r2SCAN+rVV10 run on Lu2CaTe4 (P2/m) finished: magnetic moment per atom = 0.0 Bohr magnetons per atom
r2SCAN+rVV10 run on RaSrNI (R-3m) finished: magnetic moment per atom = 0.0 Bohr magnetons per atom
HSE run on Mo3Zn2O8 (P6_3mc) finished: magnetic moment per atom = 0.0 Bohr magnetons per atom
r²SCAN run on MoC (F-43m) finished: magnetic moment per atom = 0.0 Bohr magnetons per atom